Task: estimate the r²SCAN+rVV10 result for SiMe3(NMe2) adsorbed on amorphous SiO2 with 2.1 OSiMe3 and 2.1 OH per nm² (coverage 0.69 per nm², intact) (remark: one small patch, and a learned potential made the glass; the surface is metastable, as it has a lower form).
Answer: shortest donor-H-to-acceptor distance in O-H···N hydrogen bonds from the surface 1.69 Å, largest adsorption-induced change in Si-N bond length 0.037 Å, largest adsorption-induced change in C-N bond length 0.026 Å and largest adsorption-induced change in C-H bond length -0.010 Å